[binary-encounter-Bethe (BEB) theory on G0W0 levels//ωB97X-D3(BJ)] gaseous RhF2(NH2), name: amidodifluororhodium (remark: not checked against measurements; a ground state's spin is unsure): maximum total electron-impact ionization cross section = 10.9 Å², electron energy at the peak of the ionisation cross section = 95 eV
[binary-encounter-Bethe (BEB) theory on G0W0 levels//ωB97X-D3(BJ)] gaseous CH2ClI, name: chloroiodomethane (remark: this method missed its lab check): maximum total electron-impact ionization cross section = 11.6 Å²
[binary-encounter-Bethe (BEB) theory on Hartree-Fock orbitals with an ωB97M-V threshold] gaseous ZnMe(SiH3), name: methyl(silyl)zinc (remark: this method missed its lab check): maximum total electron-impact ionization cross section = 10.5 Å²
[binary-encounter-Bethe (BEB) theory on G0W0 levels//ωB97X-D3(BJ)] gaseous AlH(OSiMe3), name: hydrido(trimethylsiloxo)aluminium (remark: this method missed its lab check): maximum total electron-impact ionization cross section = 18.2 Å²
[binary-encounter-Bethe (BEB) theory on G0W0 levels//ωB97X-D3(BJ)] gaseous P(CF3)2, name: bis(trifluoromethyl)phosphorus (remark: this method missed its lab check): maximum total electron-impact ionization cross section = 12.7 Å²
[binary-encounter-Bethe (BEB) theory on G0W0 levels//ωB97X-D3(BJ)] gaseous SiN, name: silicon mononitride (remark: this method missed its lab check): maximum total electron-impact ionization cross section = 5.40 Å²
[binary-encounter-Bethe (BEB) theory on G0W0 levels//ωB97X-D3(BJ)] gaseous SiClBr3, name: tribromochlorosilane (remark: this method missed its lab check): maximum total electron-impact ionization cross section = 18.4 Å²
[binary-encounter-Bethe (BEB) theory on G0W0 levels//ωB97X-D3(BJ)] gaseous AlOCl, name: chlorooxoaluminium (remark: this method missed its lab check): maximum total electron-impact ionization cross section = 7.96 Å²
[binary-encounter-Bethe (BEB) theory on G0W0 levels//ωB97X-D3(BJ)] gaseous Se(NH2)(OiPr), name: amido(isopropoxo)selenium (remark: this method missed its lab check): maximum total electron-impact ionization cross section = 17.6 Å²
[binary-encounter-Bethe (BEB) theory on G0W0 levels//ωB97X-D3(BJ)] gaseous SnH2Et, name: ethyldihydridotin (remark: this method missed its lab check): maximum total electron-impact ionization cross section = 11.6 Å²
[binary-encounter-Bethe (BEB) theory on G0W0 levels//ωB97X-D3(BJ)] gaseous SiBr, name: bromosilylidyne radical (remark: this method missed its lab check): maximum total electron-impact ionization cross section = 8.52 Å²
[binary-encounter-Bethe (BEB) theory on G0W0 levels//ωB97X-D3(BJ)] gaseous In(NH2)3, name: triamidoindium (remark: this method missed its lab check): maximum total electron-impact ionization cross section = 13.2 Å²
[binary-encounter-Bethe (BEB) theory on Hartree-Fock orbitals with an ωB97M-V threshold] gaseous SnH2(NMe3), name: dihydrido(trimethylamine)tin (remark: this method missed its lab check): maximum total electron-impact ionization cross section = 15.7 Å²
[binary-encounter-Bethe (BEB) theory on Hartree-Fock orbitals with an ωB97M-V threshold] gaseous InH(OiPr), name: hydrido(isopropoxo)indium (remark: this method missed its lab check): maximum total electron-impact ionization cross section = 13.9 Å²
[binary-encounter-Bethe (BEB) theory on G0W0 levels//ωB97X-D3(BJ)] gaseous LaEt2(OH), name: diethyl(hydroxo)lanthanum (remark: not checked against measurements): maximum total electron-impact ionization cross section = 21.8 Å², electron energy at the peak of the ionisation cross section = 70 eV
[binary-encounter-Bethe (BEB) theory on G0W0 levels//ωB97X-D3(BJ)] gaseous Sb(NMe2)3, name: tris(dimethylamido)antimony (remark: this method missed its lab check): maximum total electron-impact ionization cross section = 31.3 Å²